First-principles data

hybrid DFT (HSE06) gives W_Al in ordered Ga₀.₂₅Al₀.₇₅P in P4̄3m (ordered alloy) a shortest W–P bond length, q = +2 of 2.33 Å, an off-center displacement of W (charge state +2) of 0.02 Å, a shortest W–P bond length, q = 0 of 2.36 Å, an off-center displacement of W (charge state 0) of 0.01 Å, a shortest W–P bond length, q = -1 of 2.34 Å and an off-center displacement of W (charge state -1) of 0.01 Å.
hybrid DFT (HSE06) predicts that W_Al in ordered In₀.₂₅Al₀.₇₅P in P4̄3m (ordered alloy) has a shortest W–P bond length, q = +2 of 2.34 Å, an off-center displacement of W (charge state +2) of 0.02 Å, a shortest W–P bond length, q = +1 of 2.37 Å, an off-center displacement of W (charge state +1) of 0.01 Å, a shortest W–P bond length, q = 0 of 2.41 Å and an off-center displacement of W (charge state 0) of 0.01 Å.